First-principles data

## Ti2MoAu (space group Fm-3m), neutral Ti vacancy, 32-atom cell
r²SCAN results
density of states within about 0.4 eV of the Fermi energy: 0.740 states/eV per atom

## WAl₅ (space group P6₃22), Re_Al (site 2 of 3), x_Re = 10%
LDA results
density of states within about 0.4 eV of the Fermi energy: 0.371 states/eV per atom

## Ti₅Nb₃C₂N₆ (space group Pm)
AM05 results
density of states within about 0.4 eV of the Fermi energy: 0.398 states/eV per atom

## Al₃N₂As (space group I-4m2), with -0.75% equibiaxial strain parallel to (001) in the ordered crystal's frame
r²SCAN results
density of states within about 0.4 eV of the Fermi energy: 0.075 states/eV per atom

## HfZrCN (space group I-4m2), P_C, site fraction 1/8
HSE results
density of states within about 0.4 eV of the Fermi energy: 0.211 states/eV per atom

## Ba₈Rh₃Ag (space group R-3m)
MS0 results
density of states within about 0.4 eV of the Fermi energy: 0.608 states/eV per atom

## RuCo3Si8 (space group Fmmm), neutral Si-on-Co antisite (site 2 of 2), 24-atom cell
LDA results
density of states within about 0.4 eV of the Fermi energy: 0.322 states/eV per atom

## V₂Ru (space group I4/mmm)
LDA results
density of states within about 0.4 eV of the Fermi energy: 0.837 states/eV per atom

## Ti₆ZnBi (space group P-6m2), Sb_Bi, site fraction 1/6
GGA-PBEsol results
remark: doubtful: the average over energy may be far from the value at the Fermi level itself, and can even change the other way
density of states within about 0.4 eV of the Fermi energy: 1.195 states/eV per atom

## TiTaTe (space group P4/nmm)
rev-vdW-DF2 results
density of states within about 0.4 eV of the Fermi energy: 0.724 states/eV per atom

## ordered InAs₀.₂₅Sb₀.₇₅ (space group P-1), In_Sb⁰ (site 1 of 2), supercell of 32 atoms
r²SCAN results
density of states within about 0.4 eV of the Fermi energy: 0.475 states/eV per atom

## Ti₅Ge₃N (space group P6₃/mcm), N_Ge⁰, supercell of 36 atoms
SG4 results
density of states within about 0.4 eV of the Fermi energy: 0.619 states/eV per atom